Calculated properties

With r2SCAN+D3(BJ), we obtain for the O_i⁰ defect in trigonal TaPt2S3Se3 [P3m1] (36-atom simulation cell, with respect to the elemental phases) an E_form of -0.91 eV.

With MACE-MPA-0 (machine-learned potential), we obtain for the V_Cs⁰ defect in trigonal CsKCd2P2 [P-3m1] (24-atom simulation cell, with respect to the elemental phases) an E_form of 1.13 eV.

With DFT (PBEsol), we obtain for a neutral Al vacancy (site 2 of 3) in In2Al3P5 [Cm] (30-atom cell, from the pure elements) (remark: doubtful) an E_form of 5.00 eV.

With MACE-MPA-0 (machine-learned potential), we obtain for a neutral Au vacancy (site 1 of 2) in Zr3Ti3Au2 [Pmm2] (32-atom cell, from the pure elements) an E_form of 3.29 eV.

Calculations on the V_Al⁰ defect in hexagonal ScGaAlN3 [P63mc] (36-atom simulation cell, with respect to the elemental phases) with DFT (PBEsol) yield an E_form of 7.64 eV.

With r2SCAN+SOC, we obtain for the V_Cu⁰ defect in hexagonal MgCu2In [P63/mmc] (32-atom simulation cell, with respect to the elemental phases) (remark: doubtful: it includes the strain energy of another functional's geometry) an E_form of 0.63 eV.

With PET-MAD-S 1.6+D3(BJ) (machine-learned potential), we obtain for the Hf_Sn⁰ defect in monoclinic HfZrSn2S8 [C2/m] (24-atom simulation cell, with respect to the elemental phases) an E_form of -4.01 eV.

Calculations on a neutral Ge-on-Sn antisite (next to 4 C) in Sn3Si3C4Ge2 [Cm] (36-atom cell, from the pure elements) with DFT (PBEsol) yield an E_form of 0.59 eV.

With HSE06 hybrid DFT, we obtain for the V_W⁰ defect (site 3 of 6) in orthorhombic HfTiW14 [Cmmm] (32-atom simulation cell, with respect to the elemental phases) (remark: doubtful: it includes the strain energy of another functional's geometry) an E_form of 3.53 eV.

With DFT (PBEsol), we obtain for the V_Na⁰ defect (site 2 of 2) in monoclinic Na2NiSnO4 [P2/m] (32-atom simulation cell, with respect to the elemental phases) an E_form of 2.07 eV.

With DFT (PBEsol), we obtain for the V_Pt⁰ defect in orthorhombic Mg8Pt2Bi3 [Cmmm] (26-atom simulation cell, with respect to the elemental phases) an E_form of 2.92 eV.

With HSE06 hybrid DFT, we obtain for the V_Fe⁰ defect (8-fold site) in trigonal FeCoAl [P3m1] (36-atom simulation cell, with respect to the elemental phases) (remark: doubtful: it includes the strain energy of another functional's geometry) an E_form of 0.68 eV.

Calculations on a neutral Sn interstitial in CaSn2S5 [Pmmn] (32-atom cell, from the pure elements) with HSE06+D3(BJ) (remark: doubtful: it includes the strain energy of another functional's geometry) yield an E_form of 0.05 eV.

With r2SCAN meta-GGA, we obtain for the F_i⁰ defect in monoclinic Ga3AlN3As [Cm] (32-atom simulation cell, with respect to the elemental phases) an E_form of -2.39 eV.

With SevenNet-0 (machine-learned potential), we obtain for a neutral Sn-on-Si antisite (site 9 of 10) in SnGe3Si10 [R3m] (42-atom cell, from the pure elements) an E_form of 0.32 eV.

With AM05, we obtain for the C_i⁰ defect in alpha-MoB2 [P6/mmm] (supercell of 24 atoms, under molybdenum-rich conditions) (remark: doubtful: it includes the strain energy of another functional's geometry) an E_form of 4.44 eV.